Computed values

Within PET-OMAD-S (machine-learned potential), the lead tin sulfide PbSn<sub>4</sub>S<sub>5</sub> (I4/mmm) is found to have a shear modulus (Hill average) of 25.05 GPa, a Young's modulus (Hill average) of 65.94 GPa, an elastic constant C11 of 93.47 GPa, an elastic constant C12 of 69.91 GPa, an elastic constant C13 of 15.90 GPa and an elastic constant C33 of 147.4 GPa.